We ran r2SCAN+U on monoclinic Cu2P3O9 (space group C2/m) and found that its Cu 3d orbital occupancy per atom is 9.5, its centroid of the occupied Cu 3d PDOS (E_F = 0) is -2.99 eV, its P 3p orbital occupancy per atom is 1.0, its centroid of the occupied P 3p PDOS (E_F = 0) is -7.69 eV, its O 2p orbital occupancy per atom is 4.8 and its centroid of the occupied O 2p PDOS (E_F = 0) is -5.48 eV.
We ran r2SCAN meta-GGA on tetragonal Al2RhNiLa (space group P4/nmm) and found that its La 5d orbital occupancy per atom is 2.2, its centroid of the occupied La 5d PDOS (E_F = 0) is -2.52 eV, its La 4f orbital occupancy per atom is 0.2, its centroid of the occupied La 4f PDOS (E_F = 0) is -1.77 eV, its Ni 3d orbital occupancy per atom is 8.9 and its centroid of the occupied Ni 3d PDOS (E_F = 0) is -1.80 eV.